Relaxed structures from a DFT study of the Ga vacancy at the perfect basal screw dislocation in GaN (P63mc)

They can include metastable forms and reference structures, such as a clean host or a free molecule. Learned potentials proposed many of the starting structures, and made any amorphous part.

The defect in the dipole's cell (Ga287N288, charge -1), relaxed in r2SCAN:
575
Lattice="16.6421 -15.5336 1.5917 16.5744 15.5336 -1.592 0 0 12.7345" pbc="T T T"
Ga 10.367 8.065 -0.582
Ga 21.434 8.081 -0.583
N 12.21 7.439 -0.453
N 21.437 10.038 -0.527
Ga 12.215 5.493 -0.415
Ga 17.726 5.516 -0.382
N 17.731 7.465 -0.443
Ga 15.891 8.095 -0.406
N 15.898 10.044 -0.383
Ga 12.212 10.665 -0.434
Ga 17.736 10.683 -0.402
N 15.89 4.87 -0.342
N 17.735 12.633 -0.314
Ga 15.895 13.269 -0.264
N 12.197 2.26 -0.2
N 17.702 2.286 -0.222
Ga 15.874 2.921 -0.193
N 21.38 -0.304 0.034
N 15.891 -0.317 0.104
Ga 17.707 0.339 0.052
Ga 12.234 0.315 0.162
N 3.864 2.277 0.223
Ga 29.73 2.91 0.206
N 17.759 -2.9 0.318
Ga 15.923 -2.267 0.282
N 26.001 2.23 0.347
N 12.241 -2.921 0.371
Ga 21.487 -2.254 0.433
N 10.425 -0.327 0.362
Ga 10.41 -2.271 0.512
N 10.4 -5.505 0.621
Ga 7.606 2.904 0.576
N 7.608 4.851 0.636
Ga 26.037 5.475 0.562
Ga 24.19 2.868 0.747
Ga 23.315 -4.833 0.768
N 24.2 4.826 0.819
Ga 24.197 8.074 0.805
Ga 6.7 -4.852 0.898
N 6.69 -2.896 0.943
N 23.31 -2.879 0.851
N 27.024 -5.529 1.024
Ga 9.438 5.486 0.985
N 9.428 7.434 0.996
N 20.495 7.474 1.027
Ga 20.486 5.53 1.088
Ga 13.131 8.085 1.146
Ga 18.655 8.101 1.141
Ga 20.505 10.676 1.085
Ga 4.856 -2.272 1.165
Ga 27.029 -2.283 1.199
N 9.389 2.244 1.24
N 20.449 2.301 1.222
N 13.14 4.855 1.196
N 18.65 4.887 1.212
Ga 14.973 5.505 1.242
N 14.972 7.454 1.186
N 13.139 10.032 1.161
N 18.662 10.05 1.177
Ga 14.973 10.679 1.215
N 28.871 -2.923 1.279
Ga 6.645 0.351 1.317
Ga 18.621 2.938 1.341
N 14.978 12.628 1.316
Ga 18.66 13.268 1.284
N 4.842 -0.321 1.396
N 27.066 -0.337 1.43
N 14.96 2.272 1.422
Ga 13.128 2.909 1.381
N 32.542 -0.315 1.503
Ga 1.152 0.331 1.503
Ga 28.865 0.316 1.505
Ga 20.448 0.367 1.577
N 15 -13.257 1.742
N 18.651 -0.308 1.653
Ga 14.99 0.324 1.684
Ga 18.684 -12.605 1.769
N 13.167 -0.324 1.768
N 28.808 2.269 1.794
N 18.7 -10.655 1.924
Ga 15.006 -10.029 1.92
N 15.004 -2.907 1.892
Ga 13.167 -2.273 1.935
Ga 18.697 -2.258 1.895
Ga 9.442 0.315 1.945
Ga 4.795 2.93 1.854
Ga 26.963 2.899 1.929
N 13.17 -10.673 1.971
Ga 20.535 -10.01 2.018
N 15.004 -8.079 1.989
Ga 13.161 -7.451 2.041
Ga 18.697 -7.426 2.02
N 18.702 -5.477 2.006
Ga 15.007 -4.857 1.983
N 20.538 -2.879 2.036
N 6.588 2.24 2.039
N 20.535 -8.063 2.124
N 13.169 -5.501 2.054
Ga 20.545 -4.833 2.099
N 9.461 -2.909 2.143
N 26.98 4.852 2.124
N 9.46 -8.099 2.191
Ga 9.469 -4.861 2.224
Ga 6.659 5.493 2.219
Ga 24.234 -7.438 2.362
N 24.245 -5.484 2.382
N 23.184 2.332 2.443
Ga 23.274 5.479 2.439
N 23.268 7.441 2.416
N 7.632 -5.501 2.463
Ga 7.64 -2.258 2.525
Ga 24.299 -2.291 2.518
Ga 26.1 -4.886 2.609
N 10.382 4.845 2.612
Ga 10.367 8.069 2.605
Ga 21.432 8.09 2.607
N 7.689 -0.316 2.749
N 21.415 4.909 2.676
N 12.209 7.44 2.73
N 17.733 7.464 2.741
N 21.437 10.044 2.658
N 26.124 -2.961 2.754
N 3.922 -2.904 2.755
Ga 10.371 2.902 2.83
Ga 21.367 2.978 2.769
N 15.896 4.868 2.843
Ga 12.214 5.494 2.768
Ga 17.731 5.515 2.807
Ga 15.893 8.095 2.778
N 15.9 10.043 2.8
Ga 12.211 10.67 2.753
Ga 17.737 10.684 2.782
Ga 29.778 -2.271 2.897
N 24.507 -0.47 2.858
Ga 23.04 0.504 2.929
N 17.738 12.634 2.869
Ga 15.899 13.269 2.92
Ga 3.905 0.342 3.038
N 12.196 2.259 2.981
N 17.72 2.283 2.968
Ga 15.886 2.917 2.995
N 2.084 -0.315 3.065
N 29.791 -0.32 3.088
Ga 26.152 0.327 3.092
Ga 31.615 0.325 3.115
N 21.375 -0.296 3.236
Ga 17.767 0.336 3.246
N 17.76 -13.255 3.336
Ga 15.926 -12.615 3.345
N 15.932 -0.312 3.287
Ga 12.233 0.315 3.343
N 3.861 2.276 3.404
Ga 29.746 2.914 3.388
N 15.936 -10.664 3.499
Ga 17.772 -10.018 3.518
N 17.77 -2.889 3.5
Ga 15.932 -2.263 3.464
N 10.425 -0.326 3.544
N 26.033 2.271 3.542
N 21.462 -10.655 3.609
Ga 12.241 -10.037 3.582
N 12.236 -8.084 3.64
N 17.771 -8.069 3.602
Ga 15.931 -7.437 3.58
N 15.935 -5.487 3.577
Ga 12.242 -4.866 3.649
Ga 17.775 -4.841 3.585
N 12.242 -2.919 3.552
Ga 21.49 -2.247 3.637
Ga 21.466 -7.424 3.733
N 21.475 -5.47 3.718
Ga 10.411 -2.27 3.693
Ga 26.046 5.495 3.749
Ga 10.394 -7.453 3.769
N 10.402 -5.499 3.802
Ga 7.606 2.903 3.758
N 7.608 4.85 3.819
N 23.298 -8.091 3.922
Ga 23.316 -4.829 3.973
Ga 24.206 2.88 4.016
N 24.213 4.849 4.014
Ga 24.202 8.094 3.988
Ga 6.7 -4.849 4.079
N 6.689 -2.893 4.125
N 23.307 -2.87 4.088
N 27.023 -5.523 4.213
Ga 9.44 5.481 4.169
N 9.432 7.427 4.179
N 20.495 7.473 4.214
Ga 4.855 -2.271 4.346
Ga 20.492 5.526 4.286
Ga 13.131 8.085 4.328
Ga 18.656 8.1 4.326
N 13.141 10.031 4.343
Ga 20.504 10.681 4.269
Ga 27.019 -2.274 4.393
N 9.388 2.243 4.423
N 20.475 2.295 4.419
N 13.139 4.856 4.379
N 18.657 4.88 4.399
Ga 14.973 5.504 4.424
N 14.972 7.453 4.369
N 18.663 10.05 4.361
Ga 14.976 10.678 4.398
N 28.863 -2.915 4.469
Ga 6.643 0.351 4.5
Ga 18.646 2.926 4.537
N 14.985 12.626 4.499
Ga 18.662 13.27 4.468
N 4.84 -0.32 4.577
N 14.956 2.271 4.599
Ga 13.126 2.909 4.561
N 27.067 -0.322 4.671
N 32.552 -0.315 4.682
Ga 1.158 0.332 4.684
Ga 28.885 0.321 4.716
N 15.009 -13.258 4.925
Ga 18.68 -12.607 4.949
N 13.169 -0.324 4.945
N 18.713 -0.295 4.861
Ga 14.993 0.323 4.856
Ga 20.557 0.367 4.873
N 28.838 2.275 4.98
Ga 4.793 2.929 5.037
N 18.695 -10.658 5.105
Ga 15.013 -10.027 5.101
N 15.004 -2.907 5.069
Ga 13.169 -2.272 5.116
Ga 18.7 -2.247 5.086
Ga 9.441 0.314 5.128
Ga 27.01 2.929 5.11
N 13.178 -10.668 5.151
Ga 20.532 -10.017 5.198
N 15.008 -8.077 5.17
Ga 13.167 -7.444 5.223
Ga 18.696 -7.428 5.202
N 13.17 -5.496 5.236
N 18.7 -5.478 5.187
Ga 15.009 -4.855 5.164
N 20.532 -2.868 5.225
N 6.587 2.24 5.221
N 20.53 -8.072 5.3
Ga 20.541 -4.828 5.289
N 9.461 -2.903 5.325
N 27.001 4.878 5.304
N 9.464 -8.082 5.375
Ga 9.472 -4.853 5.406
Ga 6.659 5.488 5.404
Ga 24.237 -7.459 5.541
N 7.634 -5.486 5.646
N 24.252 -5.515 5.556
Ga 23.273 5.523 5.612
N 23.266 7.473 5.595
Ga 7.639 -2.258 5.708
N 23.24 2.261 5.659
Ga 26.089 -4.876 5.793
Ga 24.275 -2.243 5.776
N 10.382 4.842 5.796
Ga 10.365 8.072 5.786
Ga 21.428 8.1 5.792
N 21.434 10.051 5.843
N 3.924 -2.9 5.938
N 26.1 -2.939 5.942
N 7.687 -0.316 5.933
N 21.433 4.898 5.862
N 12.208 7.441 5.912
N 17.733 7.462 5.924
Ga 12.213 10.665 5.935
Ga 10.371 2.9 6.013
Ga 21.439 2.942 5.955
N 15.893 4.868 6.025
Ga 12.213 5.494 5.95
Ga 17.73 5.511 5.988
Ga 15.893 8.093 5.961
N 15.902 10.041 5.983
Ga 17.738 10.683 5.966
Ga 29.787 -2.269 6.084
N 17.703 2.28 6.142
N 17.742 12.633 6.054
Ga 15.903 13.268 6.105
N 2.086 -0.314 6.249
Ga 3.906 0.342 6.222
N 12.196 2.257 6.162
Ga 15.879 2.917 6.173
N 29.828 -0.321 6.275
Ga 31.639 0.328 6.299
Ga 26.236 0.359 6.329
Ga 17.746 0.334 6.414
N 17.763 -13.255 6.52
Ga 15.93 -12.613 6.53
N 15.914 -0.315 6.459
N 21.476 -0.282 6.54
Ga 12.233 0.313 6.522
Ga 15.927 -2.265 6.645
N 3.862 2.276 6.589
Ga 29.757 2.92 6.582
N 15.937 -10.663 6.683
Ga 17.773 -10.019 6.702
N 12.243 -2.917 6.734
N 17.76 -2.9 6.676
N 24.571 -0.465 6.675
N 10.424 -0.326 6.726
N 26.086 2.303 6.707
N 21.459 -10.656 6.793
Ga 12.258 -10.024 6.764
N 12.244 -8.074 6.822
N 17.771 -8.071 6.785
Ga 15.93 -7.439 6.764
N 15.931 -5.49 6.76
Ga 12.245 -4.863 6.833
Ga 17.772 -4.847 6.767
Ga 21.48 -2.243 6.835
Ga 21.457 -7.447 6.913
N 21.455 -5.507 6.894
Ga 10.411 -2.27 6.877
Ga 7.606 2.902 6.943
Ga 26.085 5.527 6.934
Ga 10.403 -7.439 6.951
N 10.404 -5.489 6.985
N 7.608 4.848 7.004
N 23.297 -8.097 7.107
Ga 23.295 -4.893 7.128
Ga 24.28 3.033 7.072
N 23.25 -2.981 7.213
Ga 23.092 0.651 7.177
N 24.247 4.95 7.174
Ga 24.205 8.086 7.179
Ga 6.701 -4.848 7.266
N 6.69 -2.893 7.31
N 27.021 -5.518 7.391
Ga 9.44 5.48 7.351
N 9.431 7.426 7.36
N 20.495 7.465 7.395
Ga 4.855 -2.271 7.532
Ga 20.493 5.511 7.46
Ga 13.131 8.083 7.512
Ga 18.657 8.096 7.509
N 13.142 10.028 7.526
N 18.664 10.047 7.545
Ga 20.503 10.682 7.455
N 28.874 -2.926 7.65
Ga 27.038 -2.264 7.579
N 9.389 2.242 7.607
N 20.43 2.259 7.578
N 13.136 4.855 7.562
N 18.651 4.878 7.58
Ga 14.97 5.503 7.606
N 14.972 7.452 7.552
Ga 14.977 10.675 7.581
Ga 6.644 0.35 7.684
Ga 13.123 2.909 7.744
Ga 18.631 2.922 7.708
N 14.99 12.622 7.682
Ga 18.662 13.269 7.654
N 4.84 -0.32 7.762
N 27.177 -0.333 7.848
N 14.952 2.27 7.78
N 32.561 -0.316 7.872
Ga 1.165 0.333 7.872
Ga 28.937 0.326 7.912
N 18.621 -0.322 8.033
Ga 14.983 0.321 8.033
N 15.019 -13.255 8.113
Ga 18.682 -12.608 8.134
N 13.161 -0.325 8.127
Ga 20.453 0.305 8.083
N 28.848 2.277 8.173
Ga 4.795 2.929 8.222
N 13.18 -10.664 8.34
N 18.695 -10.659 8.29
Ga 15.016 -10.026 8.289
Ga 15.008 -4.858 8.349
N 15.002 -2.91 8.253
Ga 13.167 -2.273 8.3
Ga 18.685 -2.267 8.267
N 24.403 -0.464 8.302
Ga 9.442 0.314 8.311
Ga 27.002 2.896 8.316
Ga 20.532 -10.019 8.386
N 15.009 -8.077 8.356
Ga 13.167 -7.446 8.412
Ga 18.693 -7.433 8.387
N 13.169 -5.497 8.422
N 18.691 -5.489 8.372
N 20.509 -2.907 8.397
N 6.588 2.239 8.407
N 20.529 -8.076 8.492
Ga 20.536 -4.843 8.466
N 9.462 -2.906 8.51
N 26.994 4.85 8.5
N 9.479 -8.06 8.559
Ga 9.473 -4.858 8.594
N 23.209 2.287 8.554
Ga 6.66 5.489 8.589
Ga 24.236 -7.457 8.728
N 24.247 -5.513 8.739
N 7.634 -5.49 8.834
Ga 24.216 -2.303 8.807
Ga 23.269 5.488 8.803
N 23.265 7.449 8.784
Ga 7.64 -2.259 8.893
Ga 26.086 -4.872 8.973
N 10.381 4.843 8.98
N 21.424 4.871 9.038
Ga 10.366 8.069 8.967
Ga 21.43 8.092 8.972
N 21.435 10.046 9.025
N 3.924 -2.9 9.124
N 26.083 -2.936 9.113
N 7.688 -0.316 9.117
Ga 21.422 2.898 9.081
Ga 12.213 5.493 9.135
N 12.208 7.439 9.096
N 17.731 7.463 9.107
Ga 15.892 8.093 9.144
Ga 12.212 10.665 9.115
Ga 17.738 10.681 9.15
Ga 10.37 2.901 9.198
N 15.888 4.868 9.207
Ga 17.725 5.513 9.166
N 15.9 10.042 9.168
N 17.741 12.631 9.238
Ga 29.792 -2.274 9.265
N 12.196 2.258 9.348
N 17.692 2.276 9.325
Ga 15.902 13.267 9.289
N 2.088 -0.314 9.437
Ga 3.908 0.342 9.408
Ga 26.026 0.251 9.365
Ga 15.87 2.918 9.356
N 29.849 -0.329 9.471
Ga 31.649 0.327 9.492
N 15.883 -0.321 9.647
Ga 17.702 0.327 9.594
N 17.767 -13.255 9.707
Ga 15.934 -12.613 9.719
N 21.366 -0.328 9.665
Ga 12.232 0.313 9.707
Ga 15.92 -2.269 9.832
N 3.864 2.276 9.775
Ga 29.754 2.915 9.774
N 15.938 -10.663 9.871
Ga 17.774 -10.02 9.888
N 15.928 -5.492 9.946
N 12.242 -2.919 9.92
N 17.754 -2.906 9.867
N 10.424 -0.327 9.91
N 25.997 2.202 9.867
N 21.461 -10.657 9.979
Ga 12.253 -10.037 9.958
N 12.241 -8.084 10.01
N 17.77 -8.073 9.972
Ga 15.93 -7.44 9.95
Ga 12.244 -4.866 10.02
Ga 17.769 -4.851 9.952
Ga 21.459 -2.201 9.99
Ga 10.4 -7.448 10.148
Ga 21.464 -7.436 10.098
N 21.468 -5.491 10.079
Ga 10.411 -2.271 10.062
Ga 7.607 2.903 10.128
Ga 26.026 5.462 10.114
N 10.403 -5.495 10.176
Ga 24.15 2.776 10.18
N 7.608 4.85 10.189
N 23.298 -8.096 10.294
Ga 23.303 -4.841 10.304
N 24.197 4.782 10.347
N 23.282 -2.896 10.376
Ga 24.199 8.08 10.361
Ga 6.7 -4.85 10.45
N 6.69 -2.894 10.495
Ga 9.439 5.484 10.535
N 9.429 7.432 10.544
N 27.022 -5.524 10.568
Ga 20.488 5.51 10.627
N 20.494 7.462 10.574
Ga 20.504 10.677 10.638
Ga 4.856 -2.272 10.717
Ga 27.025 -2.277 10.743
N 13.137 4.855 10.746
N 14.971 7.453 10.737
Ga 13.13 8.083 10.696
Ga 18.657 8.096 10.691
N 13.139 10.029 10.709
N 18.663 10.046 10.729
N 28.869 -2.926 10.826
N 9.39 2.243 10.792
N 20.433 2.294 10.754
N 18.644 4.886 10.76
Ga 14.97 5.505 10.791
Ga 14.973 10.678 10.764
Ga 18.661 13.268 10.837
N 4.842 -0.321 10.948
N 27.07 -0.339 10.936
Ga 6.645 0.35 10.868
Ga 13.123 2.909 10.93
Ga 18.618 2.935 10.88
N 14.98 12.626 10.864
Ga 28.863 0.313 11.046
N 14.952 2.271 10.969
N 32.562 -0.318 11.064
Ga 1.164 0.333 11.06
Ga 20.391 0.341 11.098
N 18.588 -0.316 11.221
Ga 14.976 0.322 11.226
N 15.019 -13.256 11.301
Ga 18.684 -12.606 11.32
N 13.157 -0.326 11.316
N 28.8 2.267 11.342
N 15 -2.911 11.442
Ga 18.688 -2.263 11.448
Ga 4.796 2.932 11.406
N 13.181 -10.67 11.53
N 18.698 -10.657 11.476
Ga 15.014 -10.028 11.476
N 15.008 -8.078 11.542
Ga 15.006 -4.859 11.535
Ga 13.164 -2.274 11.486
Ga 9.444 0.315 11.496
Ga 26.938 2.869 11.471
Ga 20.534 -10.014 11.57
Ga 13.165 -7.452 11.598
Ga 18.695 -7.432 11.571
N 13.168 -5.502 11.608
N 18.696 -5.486 11.556
Ga 20.539 -4.838 11.647
N 20.521 -2.899 11.59
N 6.588 2.24 11.591
N 9.458 -8.105 11.742
N 20.533 -8.068 11.676
N 9.462 -2.906 11.695
N 26.971 4.829 11.673
Ga 9.47 -4.857 11.779
Ga 6.662 5.496 11.772
Ga 24.234 -7.442 11.909
N 24.245 -5.491 11.921
N 24.51 -0.452 11.9
N 23.163 2.321 11.924
N 7.633 -5.496 12.017
Ga 24.293 -2.304 12.004
Ga 23.272 5.453 11.967
N 23.269 7.424 11.962
Ga 7.64 -2.259 12.077
Ga 22.983 0.442 12.092
Ga 26.098 -4.886 12.157
N 10.381 4.846 12.164
N 21.41 4.899 12.223
N 26.121 -2.961 12.3
N 3.923 -2.903 12.308
N 7.689 -0.316 12.301
Ga 21.351 2.964 12.291
Ga 29.78 -2.271 12.442
Ga 10.371 2.903 12.382
N 2.088 -0.316 12.623
N 29.796 -0.322 12.628
Ga 3.907 0.342 12.592
Ga 26.093 0.277 12.592
Ga 31.615 0.325 12.663
N 17.766 -13.254 12.892
Ga 15.933 -12.613 12.905
N 15.94 -10.663 13.056
Ga 12.232 -10.047 13.135
Ga 17.774 -10.018 13.073
Ga 15.93 -7.439 13.134
N 15.932 -5.49 13.13
Ga 17.772 -4.847 13.135
N 21.463 -10.653 13.163
N 12.232 -8.092 13.192
N 17.771 -8.069 13.157
Ga 12.24 -4.869 13.203
Ga 10.39 -7.461 13.321
Ga 21.467 -7.427 13.282
N 21.475 -5.478 13.265
N 23.302 -8.086 13.476
